First-principles data

an O vacancy near the interface of amorphous Al2O3 on monolayer WSe2, 4.8 Å into the amorphous Al2O3 from interface 1, at a site bonded to 3 Al; HSE06+D3(BJ) (remark: one site in one model; includes a wider rearrangement of the stack; a lower structure may be missing; this method missed its lab check); transition level above valence band of monolayer WSe2 (+2/0) 1.15 eV; transition level below conduction band of monolayer WSe2 (+2/0) 0.60 eV; transition level above valence band of amorphous Al2O3 (+2/0) 3.48 eV; transition level below conduction band of amorphous Al2O3 (+2/0) 1.96 eV